crystal	space group	case	observed	functional	remark	result
Mo₃TiN₂	#44	(001) biaxial strain, ε = +1%	-	PET-MAD-S 1.6 (machine-learned potential)	-	strain energy per atom 3.236 meV per atom; average in-plane stress (tensile positive) 4.282 GPa
VMoO2	P-3m1	-	-	DFT (PBE)	doubtful	crystal density 7.680 g/cm^3; average nearest-neighbor distance 2.153 Å; lattice parameter along the a axis 2.736 Å; length of lattice vector c 5.968 Å; average distance from the O site to its 6 nearest neighbors 2.173 Å
CdMnO2	R3m	-	-	MACE-MPA-0 (machine-learned potential)	not the ground state	elastic modulus C44 10.26 GPa; νH 0.410; polycrystalline longitudinal sound velocity 4.646 km s⁻¹; polycrystalline transverse sound velocity 1.818 km s⁻¹; elastic Debye temperature θD 245.7 K
GeTa₄C₄Sn	#156	-	-	DFT-LDA	-	DOS near EF (about ±0.2 eV) 0.294 states/eV per atom
hexagonal Mg2Ni	P6222	+2.4% biaxial strain in the (10-10) plane	-	revPBE	-	theoretical Eg 0.00 eV
PTeAsSe₂	-	2D sheet, uniaxial ΔL/L0 = +3% along the in-plane direction orthogonal to a shortest lattice vector	-	DFT (PBE)	-	lattice parameter along the a axis 3.772 Å; cell parameter along the b axis 10.21 Å; average nearest-neighbor distance 2.504 Å; out-of-plane distance between the outermost atoms 5.490 Å; shortest Te nearest-neighbour distance 2.634 Å; first-shell Te bond distance (max.) 2.806 Å
B8 BaO	-	-	BaO (rocksalt, Fm-3m): band gap = 4.0 eV	PBE0+SOC	-	theoretical Eg 4.52 eV
Sn₄Ni₃Co₃TeS₃	#8	-	-	PET-OMAD-S (machine-learned potential)	-	volume 16.0 A^3/atom